First-principles data

According to r2SCAN+rVV10, (0001)-oriented wurtzite ZnO between short-circuited carbon-terminated TiC(111) electrodes (8 cation planes thick, rock-salt TiC strained to fit the film, abrupt single-domain model, at the interface that the polarization points toward) (remark: not checked against measurements; the electrode is strained by up to 5.7%; an electrode reconstructed) has an areal density of contacts between zinc in the film and carbon in the electrode of 11.1 per nm², a minimum Zn(film)–C(electrode) interatomic distance d<sub>min</sub> of 2.03 Å, a mean contact distance between the film's zinc and the electrode's carbon atoms of 2.03 Å, an areal density of contacts between zinc in the film and titanium in the electrode of 33.3 per nm², a minimum Zn(film)–Ti(electrode) interatomic distance d<sub>min</sub> of 3.19 Å and a mean contact distance between the film's zinc and the electrode's titanium atoms of 3.22 Å.